Simulation summary

[r2SCAN meta-GGA] alpha-Ga2O3 in R-3c, Cr on Ga's site: local moment on the Cr atom (charge 0, in its PAW sphere) = 2.64 μB
[r²SCAN+rVV10] monoclinic ZrO2(-111), hydroxylated (4.5 bridging OH per nm²), tetrakis(dimethylamido)hafnium adsorbed on a full inhibitor layer of bis(dimethylamino)dimethylsilane (bound by SiMe2(NMe2)2 + H* → SiC4H12N* + C2H7N; 2.3 per nm²), 1.33 nm² cell (remark: not checked against measurements; the reference layer relaxed to a lower form): molecular adsorption energy (negative if bound) = -0.57 eV
[HSE06 on r²SCAN geometries] reduced-density amorphous InGaZnO4 (ρ = 5.53 g cm⁻³), O atom (neighbours Ga at 1.80 Å (which has 4 O), Zn at 1.98 Å (4 O), In at 2.06 Å (3 O); 1.76 Å from the defect) at an O vacancy (charge +1; the missing O was bonded to 3 In and 1 Ga; nearest metals Ga at 2.2 Å, In at 2.3 Å, In at 2.4 Å, In at 2.8 Å and In at 3.0 Å) (remark: a learned potential made the glass; this form is never the stable one in HSE06): net s spin on the atom (in its PAW sphere) = 0.004 electrons, net p spin on the atom (in its PAW sphere) = 0.062 electrons
[PBE0-D3(BJ)] gas-phase reaction SnH3(SiH3) → SnH3 + SiH3: bond dissociation enthalpy at 298 K = 272.7 kJ/mol, reaction entropy at 298 K and 1 bar = 152 J/(mol K)
[scalar-relativistic r²SCAN] an isolated pair of neutral Ar and K atoms, lowest electronic state found, positive if the K end is positive: dipole moment (1.6 Å apart) = 0.22 D, dipole moment (1.8 Å apart) = -0.47 D, dipole moment (2 Å apart) = -1.21 D, dipole moment (2.2 Å apart) = -1.74 D, dipole moment (2.4 Å apart) = -2.06 D, dipole moment (2.6 Å apart) = -2.18 D
[HSE06-D3(BJ)//r²SCAN+rVV10] amorphous SiO2 film surface with an areal OH density of 4.1/nm², reaction C3H9OSi* + H* → C3H10OSi at a full inhibitor layer of hexamethyldisilazane (bound by SiMe3(NHSiMe3) + H* → SiC3H9* + SiC3H11N; 2.8 per nm²), 1.45 nm² cell (remark: r2SCAN+rVV10 missed its lab check on layers' densities and losses; a lower path may exist; an unconfirmed saddle; one patch of a glass that a learned potential made; the slab has a lower form): activation barrier = 1.59 eV
[r2SCAN meta-GGA] tungstenite (WS2) in No. 194, H-vacancy pair (H_i–V_S), 2H polytype, at the measured lattice, charge +1, C3v symmetry: mean distance from H to 3 W neighbours (for the defect's H) = 2.043 Å, net spin moment = 0 μB
[a collision-limit estimate on ωB97M-V//PBE0-D3(BJ)] the gas-phase reaction Ru(CO)4(CNMe) → Ru(CO)4 + CNMe, CNMe: methyl isocyanide (remark: not checked against measurements): log10 of an upper bound on the high-pressure rate constant in s⁻¹ (200 °C) = 1.2, log10 of an upper bound on the high-pressure rate constant in s⁻¹ (300 °C) = 4.1, log10 of an upper bound on the high-pressure rate constant in s⁻¹ (400 °C) = 6.2
[r²SCAN ΔSCF on r²SCAN+rVV10 geometries] pristine Cu(111), surface Cu atom (bonded to 9 Cu, and to O of the adsorbate; level with the adsorbate-free surface's top heavy atom; one of 3 alike) beside intact adsorbed SO2, coverage 1.14 per nm²: core-level Cu 2p3/2 binding energy (from the Fermi level, calibrated to one measured line) = 932.49 eV, core-level Cu 2p3/2 binding-energy shift (relative to the substrate's own line) = -0.32 eV, initial-state part of the Cu 2p3/2 shift (relative to the substrate's own line) = -0.34 eV, final-state (screening) part of the Cu 2p3/2 shift (relative to the substrate's own line) = 0.02 eV
[ωB97M-V/SMD//B3LYP-D4] the aqueous cleavage of the Si-O bond of Si(OH)3-OSi(OH)3 (a cluster model of SiO2) by water (helped by acetic acid), 3 further explicit waters, etchant at 1 mol/L, associative path (remark: this method missed its lab check): Gibbs energy of the reactant complex relative to the separated reactants (25 °C) = 1.7 kJ/mol, Gibbs energy of the first transition state relative to the separated reactants (Si-O forms and 2 H transfers, 25 °C) = 75.3 kJ/mol, Gibbs energy of the first intermediate relative to the separated reactants (adduct, 25 °C) = 67.3 kJ/mol, Gibbs energy of the second transition state relative to the separated reactants (2 H transfers, 25 °C) = 84.5 kJ/mol, Gibbs energy of the second intermediate relative to the separated reactants (adduct, 25 °C) = 68.0 kJ/mol, Gibbs energy of the product complex relative to the separated reactants (25 °C) = 22.9 kJ/mol
[r2SCAN meta-GGA] amorphous In-Ga-Zn oxide (In:Ga:Zn = 2:1:1), In atom (bonded to 6 O at 2.10 to 2.45 Å), defect-free, quenched sample 6 (remark: such values missed their lab check, which had only other elements; a learned potential made the glass): quadrupole coupling C_Q of ¹¹⁵In = -189 MHz, field-gradient asymmetry η = 0.51
[transition-state theory on rev-vdW-DF2//r²SCAN+rVV10] clean Si0.75Ge0.25(001)-(2×1) strained to Si (−1.0%), reaction AsH3(g) → AsH2* + H* (dissociative adsorption; AsH2 goes to the Si atom and H to the Ge atom) at the two atoms of one dimer (bare Si and bare Ge), 2.36 nm² cell (remark: r2SCAN+rVV10 missed its lab check on barriers; one random arrangement of the alloy): log10 of the rate constant of crossing the barrier in s⁻¹ (from the adsorbed state, 800 °C) = 9.6, log10 of the rate constant of crossing the barrier in s⁻¹ (from the adsorbed state, 1000 °C) = 10.1
[DFT (PBEsol)] wurtzite AlN doped with 33.3% In on the cation sites, (0001) film at -1% biaxial strain, one quasi-random Al32In16N48 cell (remark: the same calculation in r2SCAN+rVV10 missed its lab check): electromechanical coupling kt² = 3.9 %
[RPBE//r²SCAN+rVV10] β-ZrF4(-111), reaction Zr(PMe3)* + PMe3(g) → Zr(PMe3)2* at a top Zr atom (originally bonded to 6 F), 1.80 nm² cell (remark: not checked against measurements; a state may be metastable): reaction energy of the ligand's uptake = 0.77 eV
[r²SCAN+rVV10] antipolar orthorhombic (Pbca) Hf0.5Zr0.5O2 with N on 3.12% of the anion sites and compensating vacancies on 1.56% of the O sites, stress-free, one quasi-random Hf16Zr16O61N2 cell: effective coordination number of Hf = 6.7, mean bond length of Hf = 2.133 Å, effective coordination number of Zr = 6.8, mean bond length of Zr = 2.149 Å, effective coordination number of O = 3.4, mean bond length of O = 2.140 Å
[harmonic transition-state theory on RPBE//rev-vdW-DF2] the reaction Ru(chd)(CO)3* → Ru(cyclo[CH2CHCHCHCHCH])(CO)3* + H* on Ru/Si-terminated CsCl-type RuSi(110), chd: 1,3-cyclohexadiene (remark: the barrier may be too low, as DFT didn't follow the whole path; the reactant is unbound in this method, so this means little): log10 of the forward rate constant in s⁻¹ (200 °C) = 3.4, log10 of the forward rate constant in s⁻¹ (300 °C) = 5.2, log10 of the forward rate constant in s⁻¹ (400 °C) = 6.4
[harmonic transition-state theory on r²SCAN+rVV10//rev-vdW-DF2] the reaction AlH3Cl* + TaCl4* → TaHCl4* + AlH2Cl* on Al-terminated Al3Ta(110) (remark: the same calculation in rev-vdW-DF2 missed its lab check on barriers; a lower path, on which other bonds change too, may exist): log10 of the backward rate constant in s⁻¹ (300 °C, per site at unit coverages) = 6.1
[DD-PBE0] interstitial O in non-crystalline Ga-Zn oxide of metal ratio Ga:Zn = 1:1, at a site where it rests at charge 0 as a peroxide ion, with O bonded to Ga at 1.88 Å, Zn at 1.99 Å, and O bonded to Zn at 1.98 Å, Zn at 1.98 Å (remark: a learned potential made the glass; not checked against measurements, and a related check on crystals missed; one site in one model): transition level below conduction band (0/-2) = 1.51 eV, transition level above valence band (0/-2) = 2.31 eV
[DD-r²SCAN] Si, vacancy-In pair (V_Si–In_Si), in its lowest form at each charge: transition level above valence band (+1/0) = 0.37 eV, pressure coefficient of the transition level's height above the valence band (+1/0) = -3 meV/GPa, pressure coefficient of the transition level's depth below the conduction band (+1/0) = -14 meV/GPa
[TASK] O-vacancy defect near the interface of an amorphous Al2O3 film on amorphous In3GaZn2O8, 2.0 Å into the amorphous Al2O3 from interface 1, at a site bonded to 2 Al + 1 In (remark: one site in one model; a nearby site is lower; a lower state of another sort isn't counted; includes a wider rearrangement of the stack; not converged with the cell's size; a lower structure may be missing; the same calculation in HSE06 missed its lab check): effective correlation energy U (charge +1) = -0.52 eV
[ωB97X-D3(BJ)] gaseous WH2F4, name: tetrafluorodihydridotungsten: zero-point energy = 0.708 eV, lowest harmonic wavenumber = 91 cm-1, highest harmonic wavenumber = 2183 cm-1
[r²SCAN on r²SCAN+rVV10 geometries] NiAl(110) (clean surface), surface Al atom (bonded to 6 Ni and 4 Al, and to O of the adsorbate; 0.1 Å above the adsorbate-free surface's top heavy atom) beside intact adsorbed NO, coverage 1.08 per nm²: Bader charge of Al (ground state) = 1.88 e, Bader charge of Al (with the core hole, counting its charge) = 0.70 e
[PBEsol ΔSCF on r²SCAN+rVV10 geometries] RuAl(110) (clean surface), C atom (bonded to H, N and C, and to Al and Ru of the surface) of intact adsorbed pyridine, coverage 1.00 per nm² (remark: its lab check passed, but had no case like this): core-level C 1s binding energy (from the Fermi level, calibrated to one measured line) = 285.11 eV
[r2SCAN meta-GGA] Si segregant at the Ti-terminated Ir(111)/TiN(111) coincidence interface, one solute atom per 1.02 nm², matched at 16:13 surface cells, rotated by 13.9°, TiN strained by 0.8% and 0.8% (remark: this method missed its lab check; an idealized interface, with no sites tried inside the TiN; the conductor would break within itself first): Rice-Wang change in the work of separation per solute atom (negative if embrittling) (solute on the TiN fracture surface) = 0.13 eV, change in the work of separation per area (solute on the TiN fracture surface) = 0.02 J/m²
[ωB97M-V/SMD//B3LYP-D4 with no outer waters] aqueous-phase [In(C2H8N2)(OH)(H2O)3]2+, octahedral, singlet, ligand bound by 2 amine N; ligand, in any protonation state: ethylenediamine: HOMO energy = -10.851 eV, LUMO energy (may be a diffuse state) = 0.097 eV, continuum solvation energy = -913.9 kJ/mol, dipole moment (about the center of mass) = 9.31 D
[rev-vdW-DF2] adlayer of atomic Si on Ni/Si-terminated NiSi(010) (axes b < a < c), 1.16 nm² cell (remark: at best metastable in rev-vdW-DF2): work function (15.6 per nm²) = 4.47 eV, mean Bader charge per adsorbate (15.6 per nm²) = 0.06 e, work function (17.3 per nm²) = 4.55 eV, mean Bader charge per adsorbate (17.3 per nm²) = 0.07 e
[PBE0-D3(BJ)//ωB97X-D3(BJ)] gas-phase ion-pair formation e⁻ + HMe-amd → CH3NHCNCH3⁺ + CH3⁻ + e⁻, parent molecule: N,N'-dimethylacetamidine (remark: not checked against measurements): thermochemical threshold energy at 0 K = 9.52 eV
[r²SCAN+rVV10] sphalerite-type Al0.83Sc0.17N in which compensating vacancies account for 2.08% of the cation positions and 2.08% of the N positions, stress-free, one quasi-random Al39Sc8N47 cell: volume per cation site = 22.05 Å³
[r²SCAN+rVV10] wurtzite Al0.75Sc0.25N with Zr on 6.25% of the cation sites and compensating vacancies on 2.08% of the cation sites, (0001) film at -1% biaxial strain, one quasi-random Al32Sc12Zr3N48 cell, single domain (remark: this method missed its lab check): piezoelectric constant d33,f of a clamped film (along its normal) = 10.78 pm/V
[LAK on r²SCAN geometries] Ga-Zn-O in the amorphous phase (Ga:Zn at. ratio 2:1), H that isn't a hydroxyl's at an O vacancy holding one H (charge 0; with one electron trapped on metals) (remark: not checked against measurements; a learned potential made the glass; such forms are almost never the stable ones; some sites may ionize in a larger cell): isotropic ¹H hyperfine coupling (mean over 14 sites) = 48 MHz, isotropic ¹H hyperfine coupling (lowest of 14 sites) = 1 MHz, isotropic ¹H hyperfine coupling (highest of 14 sites) = 135 MHz, scatter (1σ) of the isotropic ¹H hyperfine coupling (over 14 sites) = 49 MHz, isotropic ¹H hyperfine coupling (mean over the 6 sites where it's bonded to 2 Ga) = 75 MHz, isotropic ¹H hyperfine coupling (mean over the 7 sites where it's bonded to 1 Ga and 1 Zn) = 25 MHz
[RPBE at r²SCAN's lattice] monoclinic HfO2 in P21/c, Al on Hf's site next to N on O's site, charge +3, at a 3-fold site of O, C1 symmetry, local vibrational mode: the highest of 2, mainly a stretch of O-N (remark: its lab check passed, but had no case like this): harmonic wavenumber = 1209 cm-1
[r²SCAN + SOC] Nb7As4 in No. 12, r2SCAN structure, axes b < c < a: mean Fermi velocity = 3.00 ×10⁵ m/s